Computed values

Ga2InAsS3 (#8)
functional: PBEsol
calculated smallest direct gap: 0.617 eV

sodium lithium magnesium sulfide NaLiMgS2 (#156)
functional: r2SCAN
calculated smallest direct gap: 3.600 eV

GeF4 (I-43m), at 2 GPa
functional: rVV10
calculated smallest direct gap: 5.011 eV

BeCd3S4 (P-43m), +1% biaxial strain in the (001) plane, other dimensions held
functional: r2SCAN
calculated smallest direct gap: 2.118 eV